r²SCAN run on monoclinic Cu1 Mg3 S2 Te2 (No. 5) (remark: doubtful: it includes the strain energy of another functional's geometry) finished: ΔE_mix vs. I-42d Cu2STe and I-42d Mg2STe = 86.37 meV/atom